Computed values

r2SCAN+rVV10 predicts that a surface N atom (bonded to N and 2 Si; 0.9 Å below the adsorbate-free surface's top heavy atom) beside adsorbed atomic O on pristine β-Si₃N₄(0001) (areal coverage of 0.67 per square nanometer) (remark: the surface is metastable, as it has a lower form; a bond of the surface opens) has a N–N bond length of 1.41 Å, a min. N-Si bond distance of 1.65 Å and a N-Si bond length (max) of 1.77 Å.
PBEsol at r2SCAN's lattice predicts that a nearest-neighbor N_{O}–N_{O} pair in monoclinic HfO₂ (q = +1, 3-coordinate O site, point group C1) has a bond length r(N–N) in the defect center of 1.360 Å.